DFT results

formula, case, functional, remark, result
a free-standing (101) film of 5 cation layers cut from tetragonal (P42/nmc) HfO2, "indexed on a 3.6 × 3.6 × 5.2 Å cell, with 4 × (O added as a peroxide) on each face per 45 Å² cell", r²SCAN+rVV10, "not checked against measurements; the film left that phase as it relaxed, and what it became depends on the search; the k-mesh can miss a band edge", ionisation potential referenced to the higher of the two faces' vacuum levels 7.53 eV; IP (surface with the lower vacuum level) 7.40 eV; depth of the conduction band minimum below the higher of the two surface vacuum levels 3.99 eV; electron affinity (EA) on the lower-vacuum-level side 3.86 eV; computed bandgap (counting any surface states) 3.54 eV
isolated slab with 8 metal-atom layers built from bulk ferroelectric Pca21 Hf0.5Zr0.5O2 in the (110) orientation, "3 HF adsorbed for every 37 Å² of each face, alternately stacked Hf and Zr planes, polar direction parallel to c", one-shot HSE06 on r²SCAN+rVV10 orbitals and geometries, not checked against measurements; sensitive to the arrangement of H; the k-mesh can miss a band edge, E_vac − E_VBM averaged over both surfaces 8.68 eV; mean electron affinity of the two faces 2.73 eV; computed bandgap (counting any surface states) 5.94 eV
isolated slab with 6 metal-atom layers built from bulk ferroelectric Pca21 ZrO2 in the (100) orientation, "polar c axis, coverage of 1 HCl per 26 Å² on each face", r²SCAN+rVV10, not checked against measurements; sensitive to the arrangement of H; the k-mesh can miss a band edge, E_vac − E_VBM averaged over both surfaces 7.82 eV; mean electron affinity of the two faces 3.94 eV; computed bandgap (counting any surface states) 3.88 eV